Computed values

Compound  Symmetry  Case  Method  Remark  Isotropic hyperfine interaction with the ²⁹Si nucleus [MHz]  Anisotropic HF interaction constant b for ²⁹Si (defined by A∥ = a + 2b) [MHz]
diamond cubic Si  #227  substitutional silver dopant (Ag_{Si}), charge -1, spin 1, about C3v symmetry, nucleus: Si with 3 Si at 2.32 to 2.35 Å and 1 Ag at 2.46 Å, 2.46 Å from the atom with the most spin, mean of 3 alike  HSE06 hybrid DFT  the ground state is unsure; the isotropic part lacks core polarization  -79.4  -17.4
4H-SiC  P63mc  Mg on Si's site, 4H polytype, charge 0, spin 1, on the quasi-cubic site of Si, about Cs symmetry, nucleus: Si with 4 C at 1.86 to 1.90 Å, 1.86 Å from the atom with the most spin  HSE06 hybrid DFT  the isotropic part lacks core polarization  14.4  0.12